Computed values

Crystal	Symmetry	Case	Functional	Remark	Result	observed
CsCl-type MnHg	Pm-3m	-	DFT-PBE	not the ground state	N(E) within ~0.2 eV of E<sub>F</sub> 0.789 states/eV per atom; Fermi velocity averaged over the Fermi surface 4.429 10⁵ m/s; spin polarization ratio near the Fermi energy -59.83 %; max. atomic spin moment m<sub>s</sub> 3.736 μ_B	ordered moment = 3.9 μB (for Mn, neutron diffraction)
MgHg<sub>2</sub>SeTe<sub>2</sub>	P3m1	constrained to the MgCd<sub>2</sub>SeTe<sub>2</sub> lattice	DFT (r2SCAN)	-	bulk modulus K 44 GPa	-
Ti3SiO8	C2/m	-	GFN1-xTB (tight binding)	doubtful	conduction-band effective mass 1.63 m₀	-
BiNiO<sub>2</sub>S	Pmm2	-	rev-vdW-DF2	-	ρ 8.023 g cm⁻³; mean nearest-neighbour (NN) spacing 2.123 Å; lattice constant a 3.820 Å; unit cell dimension b 4.351 Å; lattice constant c 4.131 Å; average Ni-site bond length (5 nearest neighbors) 2.044 Å	-
Eu<sub>2</sub>Mo<sub>3</sub>Re	P6<sub>3</sub>/mmc	-	PBE+U	-	magnetic moment 2.36 Bohr magnetons per atom	-
In<sub>2</sub>AuSb<sub>3</sub>	Cm	ordered Cm structure	PET-OMat-S (machine-learned potential)	-	bulk modulus K 41 GPa	-
TiSi<sub>2</sub>O<sub>6</sub>	C2	+1.5% biaxial strain in (001), no Poisson relaxation	DFT-PBE	-	strain-induced change in total energy 1.566 meV per atom; average in-plane stress (tensile positive) 1.133 GPa	-
rock-salt CdTe	Fm-3m	-	DFT-PBE	-	stiffness matrix element C44 14.99 GPa; ν (Hill average) 0.325; speed of sound (longitudinal, polycrystalline) 3.228 km/s; speed of sound (shear waves, polycrystal) 1.643 km/s; Debye temperature from elastic constants 179.6 K	CdTe (F-43m): longitudinal speed of sound = 3.08 km/s; CdTe (zincblende, F-43m): Poisson's ratio = 0.41, transverse speed of sound = 1.7 km/s (300 K), Debye temperature = 160 K (calorimetric, low-temperature limit)
Ti6GaPb	P-6m2	+2% uniaxial strain along [11-20]	DFT-PBE	-	V/N 17.7 Å^3/atom	-
HfMoN2	P-6m2	-	PET-OMat-S (machine-learned potential)	-	Voigt–Reuss–Hill shear modulus 181.7 GPa; polycrystalline Young's modulus (Hill) 452.9 GPa; stiffness matrix element C11 521.9 GPa; stiffness matrix element C12 158.1 GPa; stiffness matrix element C13 176.4 GPa; stiffness matrix element C33 627.4 GPa	-
Na<sub>2</sub>PtZn	P4/mmm	-	DFT-PBEsol	-	formation energy 0.08 eV per atom	-
LaBiAl<sub>2</sub>O<sub>6</sub>	R32	-	DFT-PBE	-	formation energy -2.65 eV per atom	-
Zn<sub>2</sub>ScAl<sub>3</sub>O<sub>8</sub>	Cm	-	DFT (LDA)	-	conduction-band effective mass 0.33 m₀	-
HfZrS4	Pmmn	-	DFT-PBE	-	computed minimum direct band gap 0.827 eV	-
hexagonal La<sub>2</sub>O<sub>3</sub>	P-3m1	-	GW (G₀W₀@PBE)	-	computed minimum direct band gap 5.275 eV	La2O3 (C-form, Ia-3): optical gap = 5.6 eV (film, onset of strong absorption, UV absorption edge)
ordered TlIn<sub>0.5</sub>Ga<sub>0.5</sub>Se<sub>2</sub>	I-42m	-	MACE-MPA-0 (machine-learned potential)	-	V/N 29.2 Å^3/atom	-